{"compound": "Na2H2OS", "space_group": "Pm, No. 6", "method": "HSE06@PBE", "calculated band gap [eV]": 4.26}